Crystal; Symmetry; Case; Functional; Remark; Result
triclinic Ta4Hf3C7; P-1; -; DFT (PBEsol); -; density of states within about 0.4 eV of the Fermi level 0.269 states/eV per atom
tetragonal PtMn2Cr; P4/mmm; Cu_{Mn}, 12.5% Cu doping; DFT (PBEsol); doubtful; "density of states within about 0.4 eV of the Fermi level 0.729 states/eV per atom; spin polarisation near the Fermi level -31.67 %; net spin moment of the cell 9.743 μB; largest spin moment on one atom 2.892 μB"
Hf2Zr2Ir2CoNi; P-4m2; -; HSE12s; doubtful: it includes the strain energy of another functional's geometry; energy of mixing from HfZrIrCo and HfZrIrNi in the F-43m structure -76.79 meV/atom
monoclinic Mo3VGe5Si3; Pm; Sb_{Ge} (site 1 of 5), substituted fraction x = 1/10; rev-vdW-DF2; -; density of states within about 0.4 eV of the Fermi level 0.211 states/eV per atom
W2VSnS8; Imm2; neutral V-on-W antisite, 24-atom cell, from the pure elements; rVV10; -; formation energy -0.3 eV
cadmium(II) selenide; -; slab model of the (10-10) surface, roughly 11 Å in thickness, outermost Se sites occupied by S; MS2; -; ionization energy 6.0 eV
(010)-oriented orthorhombic barium magnesium tetrafluoride surface; Cmcm; t_film = 14.4 Å; HSE06 hybrid DFT; -; ionization energy 9.7 eV
ZnMo2Ti3; -; slab model of the (101) surface, thickness ≈ 9 Å, indexed as {310} in the underlying cubic cell, Nb substituted for the outermost Ti; r2SCAN meta-GGA; -; density of states within about 0.2 eV of the Fermi level 1.024 states/eV per atom
Zr4AuIn3; P4/mmm; Na substituting for Zr (next to 8 In and 4 Zr), 1 in 16; PET-MAD-S 1.6 (machine-learned potential); -; substitution energy 0.9 eV
orthorhombic AlCu2Ag; Pmmn; -; vdW-DF-C09; -; volume 14 Å³/atom
tetragonal SnPt2; I4/mmm; Ni_{Pt}, substituted fraction x = 1/16; r2SCAN meta-GGA; -; density of states within about 0.4 eV of the Fermi level 0.356 states/eV per atom
orthorhombic WZrGe; Pnma; V_{Ge}×, 24-site supercell; HSE06 hybrid DFT; -; density of states within about 0.4 eV of the Fermi level 0.338 states/eV per atom
monoclinic LiSbS; P21/m; O_{S}, substituted fraction x = 1/8; MACE-MPA-0 (machine-learned potential); -; substitution energy -1.5 eV
(010)-oriented monoclinic NbMo2TiC4 surface; C2/m; t_film = 4.6 Å; DFT (PBEsol); -; computed band gap 0.0 eV
AlAsSiS; -; sheet; GAM; doubtful; electron affinity 3.5 eV
In5GaAs2Sb4; Pm; neutral In vacancy (site 2 of 5), 24-atom cell; DFT (PBEsol); -; "mean outward shift of the defect site's first shell of neighbours -0.392 Å; largest shift of a host atom 1.014 Å"